First-principles data

Q: What does r2SCAN+rVV10 give for Ba2Ca2BiSbSe in I4mm, #107?
A: The gap slope with pressure is -49.8 meV/GPa, the calculated gap slope with log volume is 1.77 eV, the calculated least direct gap slope with log volume is 1.71 eV and the hydrostatic bulk modulus is 35.4 GPa.